Calculated properties

GGA-PBEsol gives HfTi2GeC4 in P3m1 a minimum optical phonon frequency ω_min at the Γ point (imaginary modes negative) of 75.70 cm^-1.

GGA-PBEsol gives NaGaS2 in I-42d a minimum optical phonon frequency ω_min at the Γ point (imaginary modes negative) of 87.95 cm^-1, a mean high-frequency relative permittivity of 4.729, a static refractive index n(0) averaged over directions of 2.175 and a linear birefringence (e-ray index minus o-ray index) of -0.001.